Relaxed structures from a DFT study of interstitial H in amorphous In-Si oxide (In:Si = 5:1)

They can include metastable forms and reference structures, such as a clean host or a free molecule. Learned potentials proposed many of the starting structures, and made any amorphous part.

A periodic cell (HIn50O95Si10, charge +1), relaxed in r2SCAN:
156
Lattice="12.6234 0 0 0 12.6234 0 0 0 12.6234" pbc="T T T"
O 11.841 8.115 0.088
Si 11.303 4.913 0.216
O 10.219 6.083 0.223
O 8.266 7.879 0.233
O 5.332 3.943 0.822
O 2.613 4.883 0.982
O 3.822 10.83 1.028
Si 5.442 10.966 1.04
In 3.114 6.912 1.088
O 3.698 1.453 1.194
O 6.328 9.638 1.332
O 10.758 10.198 1.327
In 8.535 9.729 1.391
O 10.922 1.02 1.514
O 6.213 6.358 1.548
O 7.43 1.242 1.56
O 11.624 4.261 1.641
O 0.957 10.237 1.607
In 12.217 11.914 1.625
H 6.646 0.686 1.794
In 8.879 6.465 1.751
Si 6.256 4.781 1.858
O 7.844 4.432 1.99
In 12.288 8.599 2.107
In 3.702 3.272 2.192
O 5.683 12.065 2.275
In 0.757 4.952 2.475
O 1.313 7.008 2.595
In 3.548 12.503 2.593
O 1.474 0.192 2.844
O 10.924 7.067 2.814
O 3.98 7.657 2.788
In 6.008 8.076 2.896
O 8.219 8.049 2.988
O 1.893 3.412 3.129
O 8.668 11.018 3.085
In 7.433 2.589 3.202
O 5.588 4.085 3.24
In 10.8 1.525 3.432
O 11.751 12.134 3.651
O 9.418 3.054 3.816
O 3.227 10.819 3.877
O 3.749 1.504 4.029
O 12.224 9.538 4.029
O 5.809 9.888 4.01
In 6.943 11.656 3.983
O 9.469 5.65 4.329
Si 11.03 6.343 4.254
In 1.07 11.194 4.27
In 1.605 1.813 4.414
O 12.159 5.191 4.355
In 2.706 7.33 4.353
In 10.304 10.837 4.4
O 6.818 1.106 4.581
O 6.435 6.806 4.6
Si 4.434 10.249 4.815
O 12.111 2.27 4.854
O 9.787 0.507 5.007
Si 9.131 4.151 4.981
O 3.561 5.499 5.069
In 8.289 7.54 5.121
O 7.555 3.929 5.259
In 5.758 5.057 5.352
O 11.034 7.319 5.544
O 4.042 8.818 5.472
O 9.169 9.407 5.595
In 4.911 1.377 5.745
O 4.908 11.55 5.715
O 1.066 0.242 5.763
O 1.76 3.487 5.881
In 12.596 8.809 5.979
O 4.515 3.471 6.142
Si 3.095 4.342 6.14
O 1.612 7.481 6.055
O 1.598 10.175 6.109
O 7.597 11.406 6.095
In 12.263 3.978 6.176
O 11.397 11.09 6.234
In 11.629 0.65 6.28
In 8.308 0.751 6.39
O 9.932 4.035 6.384
Si 8.107 9.989 6.7
O 6.881 8.946 6.753
O 8.654 6.773 7.07
O 3.574 0.789 7.273
O 6.473 0.99 7.323
In 3.108 8.691 7.294
In 2.065 11.867 7.325
O 12.269 5.577 7.516
O 12.212 2.36 7.611
O 2.929 4.974 7.639
O 6.415 5.434 7.568
O 9.979 0.408 7.708
In 10.665 6.897 7.788
In 5.377 11.651 7.804
O 11.665 8.749 7.927
In 8.46 4.739 7.982
In 6.692 7.544 8.242
O 8.799 10.191 8.153
O 3.551 10.613 8.15
In 10.823 10.786 8.189
O 4.593 7.415 8.556
O 0.495 11.121 8.6
In 4.667 5.181 8.787
In 1.222 5.798 8.78
O 1.992 7.87 8.827
O 1.443 1.191 9.148
Si 0.236 2.344 9.098
O 8.438 2.964 9.133
In 3.469 1.76 9.154
O 5.079 3.116 9.181
In 6.676 1.631 9.344
O 9.716 5.82 9.33
O 6.077 10.402 9.372
In 0.513 9.11 9.458
O 4.937 0.328 9.609
O 0.801 3.762 9.619
In 9.821 0.825 9.728
O 7.9 12.594 10
O 11.8 1.616 10.128
O 7.306 7.907 10.2
In 7.973 10.126 10.222
O 10.857 11.593 10.153
O 2.653 5.653 10.315
O 12.537 7.194 10.289
O 9.853 8.933 10.438
In 0.433 12.177 10.409
In 3.523 7.6 10.482
In 4.488 11.197 10.632
O 5.353 5.457 10.718
O 3.221 9.61 10.851
In 9.25 7.005 11.038
O 3.264 2.65 11.164
O 0.296 10.152 11.242
In 8.67 3.518 11.256
O 2.524 12.109 11.315
O 6.848 2.271 11.406
In 5.18 3.515 11.42
In 1.831 4.245 11.603
O 9.471 1.546 11.7
O 7.939 5.367 11.669
O 10.769 3.828 11.771
In 10.831 10.073 11.839
Si 0.244 7.221 11.872
In 6.418 6.867 11.951
In 7.745 0.322 12.169
O 1.761 7.723 12.236
O 8.643 10.913 12.174
O 0.121 5.615 12.324
O 4.519 7.588 12.319
O 5.897 11.687 12.261
O 0.16 0.143 12.405
In 11.526 1.931 12.387
In 2.206 1.198 12.451
In 2.098 10.168 12.498
O 0.837 2.749 12.593

A periodic cell (HIn50O95Si10, charge +1), relaxed in HSE06:
156
Lattice="12.6234 0 0 0 12.6234 0 0 0 12.6234" pbc="T T T"
O 11.859 8.128 0.091
Si 11.301 4.939 0.227
O 10.219 6.111 0.242
O 8.246 7.899 0.2
O 5.3 3.973 0.799
O 2.587 4.883 0.978
In 3.103 6.901 1.079
O 3.816 10.847 1.052
Si 5.432 10.984 1.076
O 3.647 1.461 1.229
O 6.324 9.659 1.349
O 10.743 10.217 1.283
In 8.529 9.741 1.365
O 10.96 1.056 1.529
O 6.289 6.341 1.546
O 7.425 1.224 1.562
O 11.656 4.295 1.641
O 0.931 10.245 1.579
In 12.2 11.92 1.617
In 8.802 6.459 1.692
H 6.651 0.665 1.802
Si 6.25 4.758 1.847
O 7.825 4.372 1.977
In 12.279 8.613 2.108
In 3.681 3.299 2.163
O 5.671 12.078 2.307
In 0.767 4.958 2.5
O 1.339 7.002 2.613
In 3.536 12.512 2.626
O 10.955 7.084 2.823
O 4.009 7.601 2.771
O 1.465 0.186 2.877
In 6.016 8.074 2.895
O 8.217 8.025 2.965
O 1.909 3.423 3.149
O 8.665 10.986 3.092
In 7.449 2.568 3.204
O 5.557 4.084 3.216
In 10.814 1.527 3.447
O 11.725 12.124 3.633
O 9.43 3.054 3.809
O 3.225 10.837 3.909
O 12.217 9.551 4.029
O 5.799 9.886 4.003
In 6.946 11.642 3.985
O 3.731 1.467 4.085
Si 11.041 6.34 4.243
O 9.483 5.653 4.319
In 2.737 7.318 4.342
In 1.041 11.216 4.284
In 1.612 1.817 4.431
O 12.16 5.183 4.362
In 10.29 10.848 4.417
O 6.822 1.096 4.585
O 6.439 6.812 4.607
Si 4.437 10.253 4.825
O 12.121 2.275 4.866
O 9.79 0.535 5.015
Si 9.134 4.156 4.963
O 3.582 5.502 5.093
In 8.302 7.521 5.098
O 7.552 3.939 5.203
In 5.76 5.05 5.324
O 11.061 7.304 5.541
O 4.038 8.817 5.465
O 9.175 9.372 5.599
O 4.94 11.526 5.742
O 1.047 0.252 5.783
In 4.914 1.357 5.768
O 1.769 3.499 5.888
In 12.616 8.777 5.949
O 1.644 7.489 6.037
O 4.525 3.464 6.138
O 1.56 10.177 6.087
O 7.651 11.386 6.055
In 12.274 3.985 6.182
Si 3.11 4.338 6.151
O 11.363 11.136 6.238
In 11.615 0.676 6.297
In 8.306 0.723 6.396
O 9.912 4.043 6.377
Si 8.12 9.975 6.697
O 6.882 8.958 6.784
O 8.668 6.768 7.045
O 3.579 0.744 7.298
O 6.474 0.955 7.329
In 3.124 8.659 7.286
In 2.054 11.836 7.304
O 12.286 5.584 7.519
O 12.221 2.375 7.619
O 6.427 5.435 7.556
O 9.966 0.451 7.717
O 2.946 4.966 7.651
In 10.675 6.9 7.762
In 5.328 11.644 7.84
O 11.675 8.753 7.9
In 8.474 4.757 7.978
O 8.809 10.203 8.149
O 3.527 10.573 8.119
In 6.688 7.526 8.223
In 10.829 10.783 8.176
O 4.596 7.397 8.563
O 0.502 11.128 8.602
In 4.692 5.16 8.771
In 1.234 5.796 8.788
O 1.999 7.879 8.828
Si 0.227 2.357 9.113
O 8.396 3.015 9.142
O 1.433 1.212 9.185
In 3.459 1.733 9.168
O 5.055 3.087 9.169
In 6.673 1.638 9.335
O 9.718 5.858 9.311
In 0.511 9.113 9.432
O 6.076 10.435 9.409
O 4.927 0.323 9.632
O 0.787 3.776 9.627
In 9.824 0.803 9.741
O 7.896 0.008 10.002
O 11.78 1.631 10.127
O 10.867 11.583 10.133
O 7.304 7.89 10.171
In 7.97 10.101 10.218
O 2.643 5.663 10.33
O 12.552 7.222 10.286
O 9.841 8.935 10.448
In 0.435 12.177 10.408
In 3.516 7.61 10.475
O 5.401 5.405 10.679
In 4.518 11.216 10.697
O 3.287 9.613 10.914
In 9.25 7.009 11.029
O 3.26 2.652 11.173
O 0.308 10.148 11.216
In 8.659 3.517 11.251
O 2.519 12.112 11.334
O 6.842 2.278 11.401
In 5.17 3.496 11.409
In 1.818 4.248 11.6
O 9.467 1.551 11.696
O 7.969 5.375 11.692
O 10.741 3.839 11.813
In 10.847 10.065 11.819
In 6.42 6.835 11.913
Si 0.252 7.236 11.867
O 8.616 10.918 12.149
In 7.742 0.329 12.16
O 1.767 7.728 12.243
O 0.107 5.629 12.297
O 4.519 7.496 12.298
O 5.889 11.716 12.305
O 0.143 0.144 12.394
In 2.197 1.204 12.45
In 11.519 1.944 12.387
In 2.093 10.187 12.496
O 0.832 2.741 12.564

A periodic cell (HIn50O95Si10, charge +1), relaxed in r2SCAN:
156
Lattice="12.6234 0 0 0 12.6234 0 0 0 12.6234" pbc="T T T"
O 11.906 8.117 0.064
Si 11.286 4.952 0.236
O 10.182 6.11 0.214
O 8.346 7.976 0.22
O 3.786 10.234 0.819
Si 5.302 10.724 0.912
O 5.148 4.129 1.002
O 2.492 4.958 0.952
O 3.597 1.47 1.111
In 3.158 6.956 1.193
O 10.784 10.219 1.235
O 7.794 3.7 1.329
In 8.595 9.803 1.336
O 6.402 9.625 1.441
O 10.978 1.109 1.556
O 0.931 10.3 1.617
In 12.16 11.952 1.596
O 11.646 4.411 1.693
O 6.818 6.149 1.672
O 7.657 0.577 1.751
Si 6.5 4.56 1.829
In 8.992 6.692 1.776
In 3.48 3.295 2.038
In 12.295 8.655 2.101
O 5.32 11.908 2.062
In 0.762 5.091 2.51
O 1.429 7.124 2.605
In 3.47 12.594 2.6
O 1.425 0.251 2.825
O 10.962 7.071 2.806
In 7.506 2.239 2.918
O 4.228 7.483 2.864
O 8.316 8.134 3.109
In 6.16 8.163 3.075
O 8.712 10.909 3.098
O 1.823 3.487 3.165
O 6.197 4.008 3.353
In 6.932 11.824 3.386
In 10.757 1.504 3.489
O 11.706 12.131 3.64
O 3.214 10.805 3.785
O 9.24 2.971 3.921
O 3.704 1.571 4.003
O 12.102 9.56 4.02
O 5.837 10.07 4.122
In 1.029 11.2 4.172
O 9.487 5.549 4.276
Si 10.991 6.348 4.259
In 1.569 1.854 4.45
O 12.235 5.328 4.428
In 2.865 7.434 4.383
O 6.762 1.002 4.535
In 10.257 10.851 4.464
O 6.542 6.858 4.751
Si 4.394 10.368 4.83
O 12.075 2.276 4.886
O 9.736 0.418 5.021
Si 9.167 4.105 5.086
O 3.637 5.602 5.139
In 8.442 7.571 5.217
In 5.918 5.024 5.36
H 0.694 6.556 5.368
O 10.84 7.38 5.506
O 3.99 8.909 5.53
O 1.199 7.36 5.576
O 1 0.234 5.716
In 4.862 1.383 5.739
O 8.985 9.558 5.687
O 7.735 4.04 5.827
O 4.588 11.643 5.837
O 1.81 3.572 5.859
In 12.511 8.992 6.021
O 1.594 10.176 5.954
O 4.582 3.511 6.082
Si 3.173 4.386 6.145
In 12.309 3.954 6.222
In 8.195 0.715 6.343
O 11.351 11.045 6.32
In 11.589 0.628 6.355
O 10.151 4.039 6.373
O 7.302 11.436 6.509
O 6.739 8.911 6.918
Si 7.934 9.995 6.853
O 3.36 1.018 7.219
O 8.688 6.784 7.159
In 2.157 11.852 7.16
O 6.403 1.164 7.323
O 12.369 5.667 7.412
O 12.311 2.32 7.633
In 3.722 8.794 7.601
O 9.886 0.464 7.695
O 3.014 4.962 7.668
O 6.455 5.422 7.744
In 10.722 6.899 7.823
In 5.55 11.73 7.818
In 8.495 4.62 8.022
O 11.729 8.746 7.968
O 2.007 7.872 8.241
O 3.634 10.762 8.226
In 6.884 7.436 8.34
O 8.743 10.081 8.266
In 10.759 10.665 8.276
O 0.621 11.16 8.53
In 1.294 5.888 8.712
O 4.744 7.406 8.785
In 4.711 5.166 8.882
In 3.438 1.797 9.143
Si 0.189 2.402 9.175
O 8.421 2.917 9.29
O 5.065 3.138 9.302
O 9.812 5.773 9.312
O 1.402 1.291 9.434
In 6.637 1.669 9.425
In 0.9 9.178 9.354
O 6.01 10.346 9.379
O 4.887 0.333 9.565
O 0.725 3.865 9.608
In 9.701 0.904 9.725
O 7.807 12.599 10.044
O 11.662 1.726 10.124
O 10.851 11.647 10.117
O 0.176 7.304 10.224
O 2.636 5.703 10.303
O 7.328 7.91 10.302
In 7.882 10.098 10.288
In 0.381 12.17 10.34
O 9.887 8.897 10.387
In 4.355 11.116 10.508
O 2.989 9.428 10.561
In 3.677 7.468 10.704
O 5.221 5.501 10.899
In 9.291 6.98 10.989
O 0.289 10.138 11.144
O 3.204 2.702 11.179
O 2.526 12 11.341
O 7.925 5.381 11.481
O 6.704 2.215 11.566
In 8.533 3.445 11.645
In 5.097 3.523 11.551
In 1.735 4.271 11.556
O 9.389 1.483 11.777
Si 0.319 7.249 11.832
In 10.859 10.047 11.755
O 10.679 3.816 11.898
In 6.528 6.836 12.069
O 8.651 10.895 12.12
O 5.808 11.417 12.138
O 0.061 5.639 12.212
O 0.117 0.135 12.342
In 7.647 0.23 12.269
In 2.125 1.18 12.333
O 1.827 7.71 12.311
In 11.469 1.919 12.355
In 2.006 10.091 12.425
O 4.667 7.611 12.519
O 0.786 2.754 12.57

A periodic cell (HIn50O95Si10, charge +1), relaxed in HSE06:
156
Lattice="12.6234 0 0 0 12.6234 0 0 0 12.6234" pbc="T T T"
O 11.934 8.126 0.076
Si 11.295 4.977 0.239
O 10.192 6.136 0.22
O 8.332 7.989 0.228
O 3.797 10.14 0.79
O 2.48 4.987 0.929
Si 5.274 10.717 0.915
O 5.146 4.105 0.992
O 3.533 1.468 1.144
In 3.166 6.978 1.193
O 10.77 10.239 1.199
O 7.777 3.625 1.304
In 8.585 9.828 1.306
O 6.403 9.658 1.467
O 11.009 1.139 1.57
O 6.854 6.093 1.643
O 0.908 10.316 1.59
In 12.149 11.962 1.589
O 7.616 0.553 1.724
O 11.679 4.457 1.693
Si 6.513 4.515 1.804
In 8.986 6.718 1.767
In 3.419 3.332 1.944
In 12.292 8.677 2.106
O 5.255 11.896 2.065
In 0.775 5.111 2.538
O 1.452 7.126 2.613
In 3.448 0.002 2.659
O 10.958 7.094 2.812
O 1.407 0.261 2.865
In 7.522 2.204 2.912
O 4.241 7.485 2.861
O 8.29 8.108 3.124
In 6.154 8.189 3.1
O 8.693 10.888 3.094
O 1.85 3.51 3.176
O 6.224 3.98 3.332
In 6.907 11.808 3.34
In 10.774 1.507 3.503
O 11.679 12.124 3.624
O 3.195 10.823 3.81
O 9.24 2.966 3.923
O 12.089 9.579 4.019
O 3.674 1.53 4.086
O 5.813 10.08 4.128
In 0.995 11.24 4.199
O 9.501 5.548 4.271
Si 10.991 6.358 4.255
O 12.239 5.346 4.433
In 2.882 7.433 4.381
O 6.768 0.968 4.516
In 1.57 1.874 4.476
In 10.234 10.864 4.469
O 6.526 6.859 4.766
Si 4.374 10.38 4.845
O 12.078 2.289 4.896
O 9.736 0.421 5.016
Si 9.17 4.111 5.079
O 3.644 5.606 5.131
In 8.432 7.562 5.218
In 5.919 4.999 5.283
H 0.694 6.576 5.341
O 1.2 7.376 5.547
O 10.845 7.384 5.503
O 3.968 8.919 5.54
O 0.976 0.254 5.746
O 8.962 9.554 5.686
In 4.853 1.372 5.775
O 7.736 4.07 5.811
O 1.815 3.596 5.869
O 1.56 10.204 5.947
O 4.592 11.637 5.861
In 12.511 8.993 6.004
O 4.591 3.521 6.066
Si 3.186 4.398 6.143
In 12.308 3.962 6.234
In 8.184 0.687 6.327
O 11.319 11.063 6.332
In 11.572 0.643 6.373
O 10.148 4.046 6.368
O 7.305 11.422 6.566
Si 7.937 9.978 6.876
O 6.741 8.901 6.956
O 8.704 6.792 7.145
O 3.347 1.002 7.246
In 2.16 11.842 7.16
O 6.4 1.153 7.309
O 12.381 5.665 7.427
O 12.32 2.329 7.641
In 3.754 8.778 7.611
O 9.861 0.538 7.678
O 3.044 4.981 7.663
O 6.501 5.41 7.801
In 10.731 6.896 7.801
In 5.553 11.713 7.839
In 8.512 4.621 8.027
O 11.743 8.738 7.95
O 2.026 7.878 8.232
O 3.644 10.74 8.218
In 6.902 7.41 8.346
O 8.764 10.056 8.278
In 10.774 10.628 8.276
O 0.654 11.153 8.546
In 1.318 5.901 8.703
O 4.757 7.392 8.794
In 4.74 5.145 8.873
In 3.433 1.765 9.164
Si 0.186 2.409 9.184
O 8.411 2.935 9.291
O 5.041 3.11 9.29
O 9.813 5.799 9.295
In 6.638 1.677 9.404
In 0.938 9.185 9.353
O 6.024 10.353 9.409
O 1.392 1.296 9.465
O 4.889 0.316 9.564
O 0.736 3.868 9.603
In 9.701 0.904 9.716
O 7.808 0.012 10.033
O 11.647 1.747 10.123
O 10.863 11.642 10.084
O 0.207 7.334 10.228
O 2.632 5.712 10.307
O 7.341 7.885 10.302
In 7.889 10.053 10.292
In 0.377 12.165 10.34
O 9.885 8.885 10.415
In 4.361 11.109 10.52
O 2.998 9.422 10.561
In 3.682 7.464 10.697
O 5.246 5.457 10.878
In 9.297 6.967 10.99
O 0.297 10.142 11.135
O 3.208 2.7 11.196
O 2.531 11.997 11.357
O 6.704 2.215 11.541
In 5.101 3.504 11.537
In 1.726 4.274 11.537
O 7.956 5.373 11.496
In 8.535 3.431 11.632
In 10.881 10.034 11.744
O 9.395 1.483 11.767
Si 0.339 7.261 11.832
O 10.671 3.825 11.936
In 6.537 6.794 12.058
O 8.623 10.899 12.094
In 7.638 0.231 12.24
O 0.057 5.651 12.183
O 5.775 11.425 12.153
O 0.108 0.143 12.333
In 2.114 1.176 12.323
O 1.841 7.719 12.319
In 11.468 1.931 12.355
In 2.005 10.096 12.423
O 0.792 2.755 12.55
O 4.678 7.545 12.496

A periodic cell (HIn50O95Si10, charge +1), relaxed in r2SCAN:
156
Lattice="12.6234 0 0 0 12.6234 0 0 0 12.6234" pbc="T T T"
O 11.913 8.113 0.038
Si 11.297 4.949 0.219
O 10.192 6.106 0.214
O 8.357 7.964 0.222
O 3.791 10.163 0.759
Si 5.29 10.693 0.89
O 5.144 4.123 1.009
O 2.484 4.969 0.974
O 3.595 1.47 1.109
In 3.153 6.965 1.233
O 10.779 10.211 1.209
O 7.79 3.69 1.329
In 8.592 9.793 1.326
O 6.398 9.611 1.439
O 10.964 1.108 1.545
O 0.922 10.301 1.6
In 12.14 11.948 1.582
O 7.622 0.577 1.74
O 11.673 4.401 1.666
O 6.823 6.139 1.68
Si 6.499 4.552 1.834
In 9 6.68 1.783
In 3.47 3.294 2.042
O 5.286 11.879 2.036
In 12.282 8.655 2.083
In 0.747 5.102 2.557
O 1.417 7.139 2.646
In 3.465 12.607 2.611
O 1.419 0.263 2.819
O 10.972 7.061 2.803
In 7.516 2.236 2.921
O 4.215 7.49 2.905
O 8.316 8.136 3.098
In 6.154 8.166 3.088
O 8.698 10.917 3.077
O 1.823 3.493 3.176
O 6.198 4.006 3.359
In 6.909 11.823 3.357
In 10.773 1.524 3.481
O 11.694 12.14 3.626
O 3.211 10.81 3.78
O 9.249 2.987 3.913
O 3.702 1.584 4.002
O 12.059 9.575 3.982
O 5.831 10.078 4.125
In 1.012 11.221 4.154
O 9.466 5.571 4.274
Si 11 6.338 4.259
O 12.171 5.25 4.394
In 2.832 7.446 4.414
O 6.754 0.996 4.524
In 1.564 1.867 4.462
In 10.225 10.88 4.458
O 6.548 6.867 4.762
Si 4.385 10.378 4.834
O 12.07 2.288 4.894
O 9.724 0.432 5.001
Si 9.167 4.118 5.081
O 3.647 5.632 5.19
In 8.461 7.564 5.202
In 5.92 5.03 5.359
O 10.841 7.378 5.499
O 3.984 8.937 5.561
O 0.984 0.255 5.718
In 4.861 1.394 5.736
O 1.208 7.373 5.657
O 8.947 9.561 5.679
O 7.734 4.034 5.821
O 4.579 11.662 5.832
O 1.818 3.578 5.867
O 1.544 10.207 5.919
In 12.458 9.005 5.96
O 4.586 3.518 6.085
In 12.325 3.998 6.207
Si 3.176 4.393 6.164
In 8.185 0.717 6.33
O 11.313 11.053 6.316
In 11.576 0.651 6.359
O 10.149 4.065 6.372
O 7.287 11.44 6.525
H 1.573 7.43 6.581
Si 7.906 9.991 6.857
O 6.698 8.918 6.954
In 2.151 11.851 7.134
O 3.363 1.017 7.218
O 8.697 6.799 7.155
O 6.399 1.178 7.318
O 12.367 5.65 7.476
O 12.314 2.347 7.631
In 3.838 8.805 7.648
O 9.869 0.503 7.679
O 3.018 4.936 7.703
O 6.478 5.413 7.752
In 10.732 6.897 7.821
In 5.536 11.754 7.817
O 11.753 8.738 7.946
In 8.517 4.606 8.014
O 2.032 7.832 8.099
O 3.622 10.773 8.223
In 6.923 7.418 8.35
O 8.733 10.069 8.262
In 10.759 10.626 8.274
O 0.632 11.146 8.513
In 1.294 5.835 8.768
O 4.772 7.381 8.823
In 4.736 5.154 8.886
In 3.434 1.797 9.141
Si 0.19 2.396 9.173
O 8.424 2.914 9.295
O 5.067 3.13 9.311
O 9.807 5.778 9.31
In 0.96 9.165 9.296
O 1.4 1.277 9.426
In 6.639 1.667 9.424
O 5.987 10.338 9.366
O 4.884 0.333 9.571
O 0.738 3.844 9.643
In 9.698 0.897 9.715
O 7.802 12.588 10.035
O 11.661 1.714 10.117
O 10.849 11.639 10.096
O 0.245 7.317 10.205
O 2.644 5.693 10.34
O 7.33 7.913 10.316
In 7.866 10.1 10.28
In 0.377 12.154 10.321
O 9.897 8.885 10.364
O 2.978 9.374 10.502
In 4.344 11.105 10.501
In 3.713 7.434 10.748
O 5.23 5.49 10.909
In 9.296 6.977 10.993
O 0.295 10.116 11.102
O 3.205 2.687 11.185
O 2.527 11.973 11.336
O 7.935 5.374 11.483
O 6.708 2.207 11.564
In 8.538 3.437 11.637
In 5.097 3.509 11.561
In 1.746 4.257 11.594
In 10.867 10.035 11.731
O 9.389 1.473 11.768
Si 0.342 7.251 11.818
O 10.685 3.813 11.883
In 6.544 6.822 12.088
O 8.645 10.885 12.108
O 5.807 11.392 12.122
O 0.064 5.641 12.176
O 0.114 0.118 12.326
In 7.644 0.222 12.261
In 2.125 1.157 12.332
In 11.471 1.914 12.345
O 1.837 7.713 12.335
In 1.989 10.071 12.404
O 0.792 2.729 12.582
O 4.683 7.579 12.56

A periodic cell (HIn50O95Si10, charge +1), relaxed in HSE06:
156
Lattice="12.6234 0 0 0 12.6234 0 0 0 12.6234" pbc="T T T"
O 11.936 8.12 0.05
Si 11.304 4.973 0.225
O 10.197 6.128 0.222
O 8.339 7.976 0.229
O 3.797 10.107 0.745
O 2.474 4.991 0.947
Si 5.266 10.699 0.897
O 5.141 4.097 0.99
O 3.531 1.463 1.142
In 3.159 6.979 1.227
O 10.766 10.23 1.179
O 7.774 3.616 1.302
In 8.58 9.817 1.298
O 6.396 9.647 1.462
O 11.003 1.137 1.56
O 6.856 6.083 1.647
O 0.9 10.311 1.571
In 12.138 11.957 1.579
O 7.597 0.555 1.716
O 11.705 4.445 1.667
Si 6.51 4.506 1.802
In 8.991 6.706 1.774
In 3.41 3.326 1.946
O 5.234 11.878 2.045
In 12.275 8.677 2.086
In 0.758 5.115 2.59
In 3.445 0.004 2.663
O 1.44 7.132 2.657
O 10.965 7.083 2.811
O 1.403 0.265 2.859
In 7.529 2.202 2.914
O 4.225 7.497 2.894
O 8.286 8.112 3.113
In 6.146 8.195 3.111
O 8.681 10.893 3.077
O 1.852 3.51 3.187
O 6.217 3.974 3.329
In 6.891 11.809 3.32
In 10.784 1.524 3.494
O 11.669 12.132 3.613
O 3.194 10.828 3.812
O 9.245 2.982 3.915
O 12.056 9.59 3.983
O 3.671 1.536 4.083
O 5.81 10.09 4.131
In 0.981 11.258 4.19
O 9.476 5.571 4.274
Si 10.997 6.346 4.257
O 12.169 5.262 4.402
In 2.849 7.442 4.407
O 6.762 0.965 4.508
In 1.567 1.883 4.486
In 10.207 10.888 4.461
O 6.527 6.866 4.77
O 12.072 2.296 4.9
Si 4.371 10.388 4.851
O 9.724 0.432 4.998
Si 9.162 4.123 5.075
O 3.65 5.623 5.161
In 8.444 7.554 5.203
In 5.913 5.002 5.268
O 10.851 7.383 5.497
O 3.971 8.942 5.568
O 0.963 0.272 5.749
O 1.236 7.408 5.657
O 8.932 9.554 5.678
In 4.851 1.38 5.771
O 7.726 4.066 5.8
O 1.82 3.598 5.877
In 12.459 9.005 5.948
O 1.515 10.232 5.925
O 4.588 11.653 5.861
O 4.593 3.526 6.069
In 12.318 4.002 6.216
Si 3.187 4.403 6.156
In 8.177 0.69 6.317
O 11.288 11.067 6.324
In 11.562 0.664 6.372
O 10.138 4.065 6.37
H 1.593 7.464 6.578
O 7.297 11.426 6.576
Si 7.916 9.973 6.878
O 6.708 8.908 6.985
O 8.712 6.809 7.141
In 2.155 11.844 7.141
O 3.349 1.003 7.244
O 6.398 1.164 7.306
O 12.373 5.647 7.484
O 12.32 2.353 7.637
In 3.851 8.792 7.649
O 9.851 0.565 7.665
O 3.047 4.966 7.687
O 6.528 5.402 7.816
In 10.739 6.897 7.799
In 5.546 11.733 7.838
O 11.76 8.733 7.932
In 8.534 4.608 8.023
O 2.042 7.841 8.101
O 3.636 10.75 8.219
O 8.756 10.045 8.274
In 10.774 10.602 8.271
In 6.937 7.397 8.355
O 0.663 11.139 8.532
In 1.312 5.847 8.755
O 4.779 7.373 8.821
In 4.763 5.135 8.87
In 3.43 1.764 9.162
Si 0.187 2.402 9.179
O 8.417 2.928 9.296
O 5.044 3.106 9.296
O 9.807 5.806 9.294
In 0.986 9.17 9.301
In 6.641 1.676 9.403
O 6.007 10.347 9.398
O 1.39 1.282 9.453
O 4.888 0.317 9.568
O 0.749 3.848 9.631
In 9.7 0.9 9.707
O 7.806 0.002 10.025
O 11.648 1.737 10.116
O 10.862 11.635 10.068
O 0.268 7.341 10.209
O 2.634 5.702 10.339
O 7.34 7.889 10.313
In 7.877 10.058 10.285
In 0.376 12.149 10.323
O 9.89 8.877 10.4
O 2.991 9.369 10.509
In 4.352 11.099 10.511
In 3.717 7.428 10.733
O 5.245 5.457 10.884
In 9.298 6.965 10.995
O 0.304 10.12 11.1
O 3.21 2.685 11.199
O 2.532 11.971 11.345
O 6.707 2.21 11.539
In 5.101 3.497 11.539
O 7.959 5.366 11.495
In 8.54 3.424 11.627
In 1.735 4.26 11.572
In 10.89 10.025 11.725
O 9.396 1.474 11.761
Si 0.357 7.261 11.819
O 10.677 3.82 11.923
In 6.549 6.786 12.075
O 8.617 10.892 12.086
O 5.775 11.409 12.138
In 7.637 0.226 12.235
O 0.057 5.651 12.15
O 0.107 0.126 12.319
In 2.117 1.153 12.319
In 11.471 1.924 12.346
O 1.846 7.719 12.344
In 1.992 10.074 12.403
O 4.689 7.523 12.535
O 0.798 2.73 12.558
